DFT results

CsRbSb2F8 (#5)
functional: DFT-r2SCAN
static εr: 6.6

ordered Ga0.8Al0.2N (#82)
functional: DFT-PBEsol
K0: 191 GPa

PdTeSe (#156)
functional: DFT-r2SCAN
lattice parameter a: 3.922 Å
c: 5.074 Å
ρ: 7.689 g cm⁻³
average nearest-neighbour interatomic distance: 2.618 Å
average distance from Pd to its 6 nearest neighbors: 2.630 Å

KTlLi4Nb2S8 (#6)
functional: DFT-PBEsol
remark: doubtful
average electron effective mass: 1.89 m_e

SrCa2F6 (#162), +0.8% biaxial strain in the (0001) plane
functional: DFT-PBEsol
average volume per atom: 16.6 Å³/atom

ordered PtS0.5Se1.5 (#164)
functional: rVV10
lowest zone-centre optic mode frequency (negative when imaginary): 92.79 cm^-1

W3Ti (Pm-3n)
functional: DFT-PBEsol
dimensionless electron–phonon coupling λel-ph: 0.651
mean free path of electrons at room temperature: 2.210 nm

VB (#62), on the lattice of MnB
functional: DFT-PBEsol
remark: without LO-TO splitting
maximum zone-center phonon frequency (no LO-TO splitting): 821 cm^-1